Q: What does HSE06 hybrid DFT give for a cobalt–carbon defect pair (Coᵢ–C_Si) in diamond cubic Si (space group Fd-3m) (charge 0, spin 1/2, about C2v symmetry, nucleus: Co with 9 Si at 2.34 to 2.66 Å, part of the defect and with the most spin) (remark: transition-metal guests' couplings missed their lab check; the orbital term is left out, and may be large)?
A: The ⁵⁹Co principal A value of smallest magnitude is -85.8 MHz, the cobalt-59 hyperfine coupling tensor eigenvalue with the second-largest absolute value is -99.7 MHz, the principal value of A(⁵⁹Co) with the largest absolute value is -492 MHz and the core contribution to the ⁵⁹Co Fermi-contact hyperfine constant is -292 MHz.

Task: estimate the HSE06 hybrid DFT result for an interstitial cobalt atom (Coᵢ) in monoclinic HfO₂ (space group P2₁/c) (charge +3, spin 1, about Ci symmetry, nucleus: Co with 4 O at 1.82 to 1.84 Å and 2 Hf at 2.59 Å, part of the defect and with the most spin) (remark: transition-metal guests' couplings missed their lab check; the orbital term is left out, and may be large).
Answer: ⁵⁹Co principal A value of smallest magnitude 16.3 MHz, cobalt-59 hyperfine coupling tensor eigenvalue with the second-largest absolute value 89.7 MHz, principal value of A(⁵⁹Co) with the largest absolute value 135 MHz and core contribution to the ⁵⁹Co Fermi-contact hyperfine constant -238 MHz